First-principles data

ordered InAs0.8Sb0.2(11-20) (No. 160), t_film = 6.6 Å; DFT (LDA); ionization energy 4.96 eV
Hf4CNS2 (No. 164), neutral boron interstitial defect (B(i)), cell size N_atoms = 32; DFT-PBE; D(E) averaged from about 0.4 eV below to about 0.4 eV above E_F 0.254 states/eV per atom
ordered InTe0.5Se0.5 (No. 186), isolated sheet, 2L; r2SCAN+D3(BJ) (remark: doubtful); electron affinity 4.13 eV
Sn5SiGe6 (No. 156); rev-vdW-DF2; formation energy from the elements 0.08 eV atom⁻¹